Simulation summary

1. OsNiO₄ (P2/c): r2SCAN largest atomic moment 1.45 μB, magnetisation 0.00 T, size of the spin polarisation at Fermi level 100 %
2. EuSeO₃ (P1̄): r2SCAN energy of formation -1.97 eV per atom
3. Cd₄CaLi₂P₄ (R3̄m): r2SCAN calculated band gap 1.02 eV
4. Mn₂Y₃Se₂ (R3̄m): LDA net moment 0.00 μB per atom
5. Eu₄Sb₂O (I4/mmm), U: 5, valence: 2: r²SCAN+U, with Eu²⁺ and U = 5 eV position of the highest filled 4f level by r2SCAN+U -1.3 eV, position of the lowest empty 4f level by r2SCAN+U 8.8 eV
6. Fe₃Li₅O₈ (R3̄m): r²SCAN+U energy of formation -1.85 eV per atom
7. BaCuZnAs2 (Cccm): r2SCAN shear modulus 25 GPa, Young's modulus 65 GPa
8. NbCoBa₂O₆ (C2/m): r²SCAN+U calculated band gap 1.46 eV